{"formula": "Y2Sc3N5 (yttrium scandium nitride)", "sg": "C2/m, monoclinic", "case": "+3% [100] uniaxial strain", "xc": "DFT-PBEsol", "computed E_g [eV]": 0.0}
{"formula": "MgZnO2 (magnesium zinc oxide)", "sg": "P-4m2, tetragonal", "xc": "DFT-r2SCAN", "conduction-band effective mass [mₑ]": 0.29}
{"formula": "rock-salt ScS", "xc": "PET-OMat-S (machine-learned potential)", "G_VRH [GPa]": 39.90, "VRH Young's modulus [GPa]": 105.3, "elastic stiffness c11 [GPa]": 219.9, "elastic stiffness c12 [GPa]": 36.07, "elastic stiffness c44 [GPa]": 21.03, "ν (Hill average)": 0.320}
{"formula": "rorisite (CaFCl)", "sg": "P4/nmm, tetragonal", "xc": "PBE0@PBE", "computed E_g [eV]": 8.2}